Calculated properties

K2Rh2SeS3 (Cm)
functional: RPA@r2SCAN
energy of mixing from KRhSe2 and KRhS2 in the P-3m1 structure: 2.894 meV/atom

K2Rh2Se3S (Cm)
functional: rVV10
remark: doubtful: it includes the strain energy of another functional's geometry
energy of mixing from KRhSe2 and KRhS2 in the P-3m1 structure: 8.238 meV/atom